{"compound": "Ni4PdFe4Mn", "space_group": "P4mm, #99", "method": "SevenNet-0 (machine-learned potential)", "shear modulus (Hill average) [GPa]": 59.88, "Young's modulus (Hill average) [GPa]": 162.4, "elastic constant C11 [GPa]": 283.0, "elastic constant C12 [GPa]": 100.3, "elastic constant C13 [GPa]": 163.6, "elastic constant C33 [GPa]": 281.1}
{"compound": "CsBH4", "system": "(001) film, about 14 Å thick (on the ordered crystal's own axes), with Br for the outermost H", "method": "r2SCAN meta-GGA", "density of states within about 0.2 eV of the Fermi level [states/eV per atom]": 0.207}
{"compound": "CoUPbBaO6", "space_group": "F-43m, #216", "method": "CHGNet 0.3.0 (machine-learned potential)", "highest zone-centre vibration of the computed cell [cm⁻¹]": 693.1}
{"compound": "Al4ScLa", "space_group": "F-43m, #216", "system": "Zr atom occupying a Sc lattice site, 1 out of 4", "method": "HSE06 hybrid DFT", "density of states within about 0.4 eV of the Fermi level [states/eV per atom]": 0.423}
{"compound": "Cu2SrO3", "space_group": "Cmmm, #65", "system": "K atom occupying a Sr lattice site, 1 out of 9", "method": "r2SCAN meta-GGA", "lattice constant a [Å]": 3.911, "lattice constant b [Å]": 11.47, "lattice constant c [Å]": 3.550, "mean distance from the doped site to its 8 nearest neighbours [Å]": 2.763, "change in volume per atom [%]": 0.621}
{"compound": "Sc4Te4Se(110)", "space_group": "C2/m, #12", "system": "t_film = 15.1 Å", "method": "DFT-LDA", "theoretical band gap [eV]": 0.0}
{"compound": "SrP2(001)", "space_group": "P2_1/c, #14", "system": "t_film = 11.9 Å", "method": "GGA-PBEsol", "remark": "doubtful: the cells may differ in a second way, such as a distortion that only some of them made, so their differences needn't come from the stated change", "work function [eV]": 3.9}
{"compound": "PdPt3CaB", "space_group": "P6/mmm, #191", "system": "Sr atom occupying a Ca lattice site (18-fold site), Sr doping level: 25%", "method": "HISS", "density of states within about 0.4 eV of the Fermi level [states/eV per atom]": 0.323}
{"compound": "Na5Cl4Br", "space_group": "C2/m", "system": "(010) surface, 8.0 Å film", "method": "r2SCAN meta-GGA", "electron affinity [eV]": 1.5}
{"compound": "Y3NiAl3Ge2", "space_group": "P31m", "system": "neutral Ge-on-Al antisite, 27-atom cell", "method": "AM05", "density of states within about 0.4 eV of the Fermi level [states/eV per atom]": 0.437}
{"compound": "YCoGe2", "space_group": "Cmcm", "system": "(100) surface, 10.2 Å film", "method": "SG4", "remark": "doubtful: it includes the strain energy of another functional's geometry", "surface energy [J/m²]": 1.6}
{"compound": "Zn2Au3Ti", "space_group": "P4/mmm, #123", "system": "Li atom occupying a Zn lattice site, 1 out of 8", "method": "r2SCAN meta-GGA", "substitution energy [eV]": -0.7}
{"compound": "ZnGa2PoTe3", "space_group": "Cm", "method": "PET-MAD-S 1.6 (machine-learned potential)", "volume [Å³ per atom]": 31}
{"compound": "CuAuYSi2", "system": "thin film exposing the (100) face, about 10 Å thick, with silver in place of the outermost gold", "method": "HISS", "theoretical band gap [eV]": 0.0}
{"compound": "SnPd4Ca2Ge3", "space_group": "P-4m2, #115", "method": "r2SCAN meta-GGA", "lattice constant a [Å]": 4.300, "lattice constant c [Å]": 10.59}
{"compound": "NbZrSe2Te2", "space_group": "P2/m, #10", "system": "Sb atom occupying a Te lattice site, 1 out of 8", "method": "HSE06+D3(BJ)", "remark": "doubtful: the cells may differ in a second way, such as a distortion that only some of them made, so their differences needn't come from the stated change", "substitution energy [eV]": 1.0}